Simulation summary

formula & space group & system & theory & result \\
\hline
monoclinic NaMo₂S₄ & C2/m & - & r2SCAN, from the optical spectrum & Drude plasma frequency 1.65 eV \\
orthorhombic SnICl & Pnma & - & HSE06 hybrid DFT & theoretical electronic band gap 3.05 eV \\
cubic potassium sulfide & Fm3̄m & - & r2SCAN+rVV10 with independent particles and HSE06's gap, at long wavelengths & independent-particle birefringence Δn in the long-wavelength limit 0.000; static refractive index in the independent-particle approximation 1.75 \\
tetragonal Pd₅TlAs & P4/mmm & - & phonons alone in PBEsol, at 300 K & electronic mean free path ℓ at T = 300 K 29.9 nm \\
tetragonal LiRaCl₃ & I4/mcm & - & HSE06 hybrid DFT & theoretical electronic band gap 6.04 eV \\
trigonal NaLiHg₂As₂ & P3̄m1 & - & r2SCAN meta-GGA & mass per unit volume 7.08 g/cm^3; energy above the lowest-energy combination of other phases 61 meV per atom; E_coh 1.86 eV atom⁻¹; density of states at the Fermi energy 0.04 per eV per atom \\
trirutile Al₂TeO₆ & - & - & DD-r2SCANH with spin-orbit coupling & theoretical electronic band gap 5.80 eV \\
rhombohedral barium samarium tantalate & R3̄ & - & the free ion's multiplets & effective magnetic moment of the free f ion at 300 K 1.6 μ_B \\
BaGa2Te4 & I422 & element: Ba & PBEsol, harmonic & lowest optical phonon frequency at Γ (PBEsol, negative if imaginary) 27 cm^-1; PBEsol wavenumber of the highest mode at q = 0 with no LO-TO correction 227 cm^-1; lowest cell-doubling zone-boundary phonon frequency from PBEsol (imaginary frequencies given as negative) 27 cm^-1; PBEsol frequency of the most unstable phonon mode (negative, or 0 if no mode is unstable) 0 cm^-1; maximum lattice vibrational frequency at the PBEsol level 230 cm^-1; average phonon wavenumber in GGA-PBEsol 108 cm^-1 \\
trigonal Ti₂V₂BeC₄ & P3m1 & - & r2SCAN meta-GGA & theoretical electronic band gap 0.00 eV \\
rhombohedral Na₂F & R3̄m & - & r2SCAN+rVV10 & average volume per atom 19.0 Å³ per atom \\
cubic RhPdBe₂ & Fm3̄m & - & phonons alone in r2SCAN, at 300 K & electron λ_mfp (300 K, r2SCAN) 29.2 nm \\
tetragonal MgB₂C₂ & I4/mcm & - & r2SCAN meta-GGA & mass per unit volume 2.55 g/cm^3; energy above the lowest-energy combination of other phases 150 meV per atom; E_coh 5.94 eV atom⁻¹ \\
tetragonal ThGeTe & I4/mmm & - & r2SCAN+D4 & formation energy from the elements -1.15 eV atom⁻¹ \\
rhombohedral KSnGeH & R3m & - & r2SCAN meta-GGA & magnetization M 0.00 μB per atom \\
rhombohedral K₂Hf₂P₃F & R3̄m & - & r2SCAN meta-GGA & mass per unit volume 5.35 g/cm^3; E_coh 4.76 eV atom⁻¹; density of states at the Fermi energy 0.09 per eV per atom \\